O5V2 (space group P21/c) by r2SCAN meta-GGA => V-site bond distance averaged over the first neighbor shell 1.721 Å